Crystal  Symmetry  System  experiment  Method  Remark  net spin moment [μB/atom]
pyrophanite (MnO$_{3}$Ti)  -  -  -  PBEsol  not the ground state  1.00
Fe$_{2}$Mo$_{2}$O$_{7}$  Fdd2  -  -  r2SCAN  -  0.00
CoMgTe$_{2}$  P$\bar{4}$m2  -  -  PBE  not the ground state; doubtful  0.37
CuNdO2  I41/amd  on the lattice of NaNdO2  -  HSE06  -  0.75
AgCuNiPt  Pmmm  -  -  WC  doubtful  0.00
orthorhombic weberite CoF$_{7}$FeNa$_{2}$  -  -  saturation moment per atom = 0.109 μB (spontaneous moment, extrapolated to 0 K, magnetisation)  PBE+U  -  0.18
FeMnNiPt  Cmmm  at p = 1.5 GPa  -  PBE  -  1.30
Nb4Co2B  Fd-3m  -  -  PBE  -  0.23
Fe2TiO4  Fd-3m  -  saturation moment per atom = 0.0514 μB (spinel)  r2SCAN  -  1.14
Hf$_{9}$SiV$_{4}$  P6$_{3}$/mmc  -  -  PBE  -  0.00
Mg2LaNi9  R-3m  -0.5% biaxial strain in the (0001) plane  -  optB88-vdW  doubtful  0.13
CuMnP  P4/nmm  +2.4% uniaxial strain along [100], other dimensions held  -  WC  -  0.00